First-principles data

GGA-PBEsol gives tetragonal Ca1 Ge2 Ni1 Ru1 (I4̄m2, tetragonal) a second-order elastic constant C33 of 167.9 GPa, a second-order elastic constant C44 of 62.39 GPa, a ħω_p (directional average) of 3.988 eV, an intraband plasma frequency ωp (E ∥ ab) of 3.672 eV, a free-carrier plasma energy in the c direction of 4.554 eV and a directionally averaged resistivity–mean free path product of 16.97 10⁻¹⁶ Ω m².

MS-PBEl predicts that tetragonal Au1 Ti3 (P4/mmm, tetragonal) has a density of states within about 0.2 eV of the Fermi energy of 1.032 states/eV per atom and a Fermi velocity averaged over the Fermi surface of 1.985 10⁵ m/s.